Calculated properties

We ran PBEsol on HSE06 geometries on tungsten on the silicon site in zincblende Si0.5Ge0.5 (an ordered alloy, charge 0, spin 1, about Td symmetry, nucleus: W with 4 Ge at 2.48 to 2.49 Å, part of the defect and with the most spin) (remark: transition-metal guests' couplings missed their lab check; much of the isotropic part may be the PAW potential's error; the PAW potential made test molecules' isotropic parts too large; the orbital term is left out, and may be large; the isotropic part lacks core polarization) and found that its isotropic component of the ¹⁸³W hyperfine interaction is -14.4 MHz.

When W on In's site next to Zn on Ga's site in InGaZnO4 (space group P2/m) (Ga and Zn ordered in rows, charge 0, spin 1, on the In site with 6 O at a mean 2.19 Å, about Cs symmetry, nucleus: W with 6 O at 2.02 to 2.14 Å, part of the defect and with the most spin) is calculated with HSE06 (remark: transition-metal guests' couplings missed their lab check; sensitive to the k-mesh; much of the isotropic part may be the PAW potential's error; the PAW potential made test molecules' isotropic parts too large; rough, as it's sensitive to the k-mesh; the orbital term is left out, and may be large; the isotropic part lacks core polarization; in a test radical the isotropic part was over 25% off the all-electron value), the isotropic component of the ¹⁸³W hyperfine interaction is -93.2 MHz.

When S on O's site next to W on Hf's site in monoclinic HfO2 (space group P21/c) (charge +1, spin 1/2, on the O site with 4 Hf at a mean 2.20 Å, about C1 symmetry, nucleus: W with 6 O at 1.86 to 2.37 Å and 1 S at 2.27 Å, part of the defect and with the most spin) is calculated with DD-PBE0 on HSE06 geometries (remark: transition-metal guests' couplings missed their lab check; much of the isotropic part may be the PAW potential's error; the PAW potential made test molecules' isotropic parts too large; the orbital term is left out, and may be large; the isotropic part lacks core polarization), the isotropic component of the ¹⁸³W hyperfine interaction is -183 MHz.

We ran PBEsol on HSE06 geometries on tungsten on the titanium site in rutile (titanium dioxide) (charge 0, spin 1, about Cs symmetry, nucleus: W with 6 O at 1.87 to 1.99 Å, part of the defect, 3.61 Å from the atom with the most spin) (remark: transition-metal guests' couplings missed their lab check; much of the isotropic part may be the PAW potential's error; the PAW potential made test molecules' isotropic parts too large; the orbital term is left out, and may be large; the isotropic part lacks core polarization) and found that its isotropic component of the ¹⁸³W hyperfine interaction is -4.92 MHz.

When lanthanum on the zirconium site complexed with tungsten on the hafnium site in ordered Hf0.5Zr0.5O2 (space group Pc, #7) (polar orthorhombic phase, Hf and Zr in alternate (001) planes, charge -2, spin 3/2, about C1 symmetry, nucleus: W with 6 O at 2.05 to 2.21 Å, part of the defect and with the most spin) is calculated with PBEsol on HSE06 geometries (remark: transition-metal guests' couplings missed their lab check; much of the isotropic part may be the PAW potential's error; the PAW potential made test molecules' isotropic parts too large; the orbital term is left out, and may be large; the isotropic part lacks core polarization), the isotropic component of the ¹⁸³W hyperfine interaction is -52.4 MHz.